DFT results

## bare Cu(111) surface relative to amorphous SiO2 with 4.1 OH nm⁻², initial uptake of tetrakis(tert-butoxo)hafnium after the inhibitor acetic acid (100 Pa; a layer with a one-molecule gap in each cell wherever it stays), gas-phase precursor at a pressure of 10 Pa
transition-state theory on r2SCAN+rVV10 (no better than guessing on published processes) results
remark: this method missed its lab check on sticking probabilities; first steps on ideal surfaces, not a film's selectivity; one patch of a glass that a learned potential made; the slab has a lower form; this approach missed its lab check on selectivity; uptake on Cu(111) is rough; uptake on SiO2 may be too high
log10 of the uptake rate on Cu(111) over that on SiO2 (150 °C): -20.8
log10 of the uptake rate on Cu(111) over that on SiO2 (250 °C): -16.9